Calculated properties

1. LaOs₂ (space group P6₃/mmc): HSE06+D3 spin moment per Os atom 0.19 μ_B